Calculated properties

Calculations on the decomposition of surface-bound Ru(CH2CHCHCH2) to surface-bound Ru(CH2CHCHCH) and hydrogen adatom on Ru(10-15) with optB88-vdW//rev-vdW-DF2 (remark: this method puts whole depositions too far uphill) yield a ΔE_rxn (species adsorbed separately) of -0.21 eV.
Calculations on the reaction Hf(NMe2)4 → C8H23HfN4* + H* (by C-H scission; Hf(NMe2)4 = tetrakis(dimethylamido)hafnium) at a full inhibitor layer of acetic acid (bound by AcOH → C2H3O* + O* + ½ H2; 3.9 per nm²), less one molecule per cell, on pristine Mo(110) (supercell area of 1.54 nm²) with rev-vdW-DF2//r²SCAN+rVV10 (remark: not checked against measurements) yield a reaction energy from the separated reactants to the adsorbed products of -2.17 eV.